Computed values

Compound; Symmetry; System; Method; Remark; Result
an extra La atom in amorphous SiO2 with one OH group to six Si; -; charge 0, mean over cells' lowest sites; PBEsol on r²SCAN geometries; "not checked against measurements; the glass is a bond-switching model"; "solution energy referenced to bulk La -1.28 eV; formation energy with μ_La set to the energy of an isolated La atom -6.03 eV"
Ge–O bond cleavage in Ge(GeH3)3–OH (germanium cluster model) by HF in aqueous solution; -; microsolvated by 3 additional H2O, c(etchant) = 1 mol/L, direct path without an adduct; r²SCAN-D4/SMD//B3LYP-D4; this method missed its lab check; "overall free-energy barrier ΔG‡ (25 °C, largest climb from the reactants or any earlier minimum) 65.4 kJ mol⁻¹; log10 of the per-bond transition state theory rate in s⁻¹ at 25 °C in 1 M etchant 1.3"
zinc-blende GaAs; F-43m; Al migration by the vacancy mechanism, path: the lowest for long-range travel, on Ga's site, paired with a vacancy of Ga, charge -3; HSE06 hybrid DFT; "a rival form or path lies close; the same calculation in r2SCAN missed its lab check"; "lowest principal component of the activation elastic dipole tensor, transition state minus the orientation average of the ground state (positive if the crystal expands) -3.3 eV; intermediate principal component of the activation elastic dipole, saddle point minus orientation-averaged ground state (positive if it expands the crystal) -0.5 eV; maximum eigenvalue of the elastic dipole difference P_saddle − ⟨P_gs⟩, with ⟨ ⟩ the average over orientations (positive = expansive) 5.1 eV"
zinc-blende ZnSe; F-43m; Al on Zn's site, with the pure elements as reservoirs; r²SCAN with HSE06 band edges; not checked against measurements; "defect formation energy at mid-gap -0.38 eV; defect charge state q (E_F at midgap) 1 e"
6.25% Ce-substituted polar orthorhombic HfO2 (Pca21) with layer-by-layer dopant filling of adjacent cation planes normal to b; -; variable-cell relaxation to zero stress, Hf30Ce2O64 supercell; HSE06 hybrid DFT; not checked against measurements; "a 5.265 Å; cell parameter b 5.060 Å; unit-cell parameter c 5.086 Å"
NiSi2 (nickel disilicide); Fm-3m, No. 225; O substituting for Ni in an off-center position; r2SCAN meta-GGA; "not checked against measurements; the real crystal may never be dilute in its defects"; "relative formation energy of O (most stable site = 0) under extreme Ni-rich conditions, at which a native defect forms at no energy cost 0.42 eV; relative formation energy of O (most stable site = 0) under extreme Si-rich conditions, at which a native defect forms at no energy cost 0.00 eV; relative formation energy of O (most stable site = 0) at chemical potentials midway between the two limits 0.00 eV"
wurtzite-type Al0.67Sc0.33N with calcium substituted on 2.08% and silicon on 2.08% of the cation sites; -; zero pressure, one Al30Sc16SiCaN48 SQS; HSE06 hybrid DFT; the same calculation in r2SCAN+rVV10 missed its lab check; "ε∞ (E ⊥ c) 4.75; ε_∞ parallel to c 4.97"
gaseous S2F2; -; name: disulfur difluoride; binary-encounter-Bethe (BEB) theory on Hartree-Fock orbitals with an ωB97M-V threshold; not checked against measurements; "100 eV total electron ionisation (EI) cross-section 7.52 Å²; 200 eV total electron ionisation (EI) cross-section 6.36 Å²; 500 eV total electron ionisation (EI) cross-section 3.93 Å²; 1000 eV total electron ionisation (EI) cross-section 2.44 Å²"